DFT results

According to PBE0-D3(BJ)/SMD//B3LYP-D4, the aqueous cleavage of the Si-H bond of Si(OH)F2-H by water (3 further explicit waters, in pure water, associative path) (remark: this method missed its lab check) has a G_rel of the reactant complex (RC) at 25 °C, with the infinitely separated reactants set to zero of 10.9 kJ mol⁻¹, a free energy of the Si–O bond-forming transition state TS1 relative to the isolated reactants at 25 °C of 24.4 kJ mol⁻¹, a Gibbs free energy of the intermediate (adduct) relative to the separated reactants at 25 °C of 20.2 kJ mol⁻¹, a Gibbs free energy of TS2 (Si–H cleavage and 3 H transfers) relative to the separated reactants at 25 °C of 67.7 kJ mol⁻¹ and a G(product complex) − G(separated reactants) at 25 °C of -77.5 kJ mol⁻¹.
At the HSE06 hybrid DFT level, Mg_Ga in 3C-GaP (charge state -1) shows a shortest Mg–P distance around Mg (×4) of 2.46 angstrom and a harmonic magnesium–phosphorus stretch constant for the 4 closest phosphorus atoms of 5.8 eV/Å².
According to HSE06 ΔSCF on r²SCAN+rVV10 geometries, a surface Zr atom (bonded to 6 O, and to N of the adsorbate; 1.2 Å below the adsorbate-free surface's top heavy atom) beside intact adsorbed SiMe3(NHSiMe3) on hydroxyl-covered monoclinic ZrO₂(1̄11) with a bridging OH density of 4.5 × 10¹⁴ cm⁻² (adsorption density 0.75 nm⁻²) (remark: its lab check passed, but had no case like this; a bond of the surface opens; less sure for a transition metal in a compound) has a Zr 3d5/2 BE shift from the substrate signal of 0.27 eV.
At the ωB97M-V/SMD//B3LYP-D4 with no outer waters level, [Ni(C₃H₃O₄)(H₂O)₄]⁺ dissolved in water (octahedral, triplet, ligand bound by 2 carboxyl O, protonated at carboxyl O; ligand, in any protonation state: malonate) shows a highest occupied orbital eigenvalue εH of -10.131 eV, a LUMO energy (may be a diffuse state) of 0.474 eV, a continuum-model energy of solvation of -401.2 kJ mol⁻¹ and a dipole moment about the center of mass of 15.70 D.
According to CCSD(T)//ωB97X-D3(BJ), dissociative electron attachment to gas-phase SiHClBrI yielding I⁻ and SiHClBr (remark: not checked against measurements) has a 0 K thermochemical threshold energy of 0.13 eV.
At the ωB97M-V/SMD//B3LYP-D4 level, the fifth transition state in the aqueous cleavage of the Si-O bond of SiF3-OAs(OH)2 (a cluster model of arsenic-doped oxide) by HF (3 further explicit waters, etchant at 1 mol/L, associative path; at this point: Si-O breaks) shows a bond order (Wiberg) of the Si–O linkage to the departing fragment of 0.09, a net atomic charge of the silicon centre from intrinsic atomic orbitals of 2.03 e and an IAO charge on the leaving O of -0.81 e.
At the ωB97M-V//r²SCAN+rVV10 level, the reaction C3H7O* + H* → iPrOH at a full inhibitor layer of isopropanol (bound by iPrOH + OH* → C3H7O* + H2O; 3.6 per nm²) on OH-terminated amorphous Al₂O₃ (7.2 OH nm⁻²) (1.11 nm² of surface per supercell) (remark: r2SCAN+rVV10 missed its lab check on layers' densities and losses; one patch of a glass that a learned potential made; the slab has a lower form) shows an activation energy (E_act) of 0.83 eV, a heat of reaction at the DFT energy level (ΔE), to adsorbed products of 0.31 eV, a reaction energy including product desorption of 1.33 eV and an energy cost of desorbing the volatile by-product of 1.02 eV.
According to scalar-relativistic LDA, the bromine–xenon neutral-atom pair in isolation (lowest state identified, atoms colliding head-on, vs. initial relative kinetic energy) (remark: not checked against measurements) has a minimum internuclear distance at a collision energy of 1000 eV of 0.687 angstrom and a minimum internuclear distance at a collision energy of 3000 eV of 0.4819 angstrom.